Computed values

Zn₅Pd₄Ni₂Sb₂ (space group R-3m) by r2SCAN meta-GGA -> shear modulus 28 GPa, Young modulus 71 GPa
BeMg₃Te₄ (space group I-42m) by r2SCAN meta-GGA -> shear modulus 18 GPa, Young modulus 47 GPa
Y₃AsS₃ (space group Pm-3m) by r2SCAN+rVV10 -> shear modulus 53 GPa, Young modulus 130 GPa
La₃As₂Cl₂ (space group R-3m) by r2SCAN+D4 -> shear modulus 18 GPa, Young modulus 45 GPa